Simulation summary

| Compound | Case | Theory | Remark | Result |
|---|---|---|---|---|
| rock salt GaN with Mg on 12.5% of the cation sites and Si on 12.5% of the cation sites | stress-free, one quasi-random Ga36Mg6Si6N48 cell | r2SCAN+rVV10 | the same calculation in HSE06 missed its lab check | calculated electronic band gap (counting any defect levels) 1.70 eV |
| monolayer PtSe2 on a polar monolayer of CuInP2Se6 | √3×√3 on 1×1 cells, rotated by 30°, the polar layer strained to fit, the polar layer's dipole away from PtSe2, which lies on its side without the Cu | rev-vdW-DF2 with spin-orbit coupling | not checked against measurements | calculated electronic band gap 0.59 eV |
| Ti-substituted Pca2₁ ZrO2, 6.25% of cation sites | epitaxial constraint: polar phase (001), biaxial strain +1%, orientation of lowest energy for this phase, 1 SQS, Zr30Ti2O64 | HSE06 on r2SCAN+rVV10 geometries | not checked against measurements | calculated electronic band gap (counting any defect levels) 4.72 eV |
| (La,Si):Hf0.5Zr0.5O2, tetragonal P42/nmc, 6.25% La plus 3.12% Si cation-site substitution with compensating vacancies on 1.56% of O sites | relaxed lattice parameters and positions (zero stress), one Zr15Hf14La2SiO63 SQS, no configurational averaging | LDA | not checked against measurements | calculated electronic band gap (counting any defect levels) 4.11 eV |
| calcium-doped Hf0.5Zr0.5O2 in the polar Pca2_1 phase, Ca on 3.12% of cation sites with compensating V_O on 1.56% of O sites | (001) thin film, in-plane biaxial strain -1%, one Zr16Hf15CaO63 quasirandom supercell, homogeneous ferroelectric switching with the path passing through the tetragonal polymorph | HSE06 on r2SCAN+rVV10 geometries | - | calculated electronic band gap (at the transition state) 5.53 eV |
| P21/c monoclinic phase of Hf0.5Zr0.5O2 with Zn dopants at 6.25% of cation sites and charge-neutralizing O vacancies at 3.12% of sites | relaxed lattice parameters and positions (zero stress), one Hf15Zr15Zn2O62 SQS, no configurational averaging | PBEsol | not checked against measurements | calculated electronic band gap (counting any defect levels) 3.51 eV |
| bilayer of GaSe-type Ga2SSe (Se-Ga-Ga-S from the bottom) on H-MoTe2 in AbA BaaB stacking | stacking listed bottom to top, anions in uppercase, layers strained to a common in-plane lattice constant | r2SCAN+rVV10 | not checked against measurements | calculated electronic band gap 1.05 eV |
| single-layer BN stacked on polar single-layer In2Te3 with the α-In2Se3 structure | √3×√3 on 1×1 cells, rotated by 30°, the polar layer strained to fit, the polar layer's dipole away from BN, which lies on its sixfold side | HSE06 on r2SCAN+rVV10 geometries | not checked against measurements | calculated electronic band gap 1.30 eV |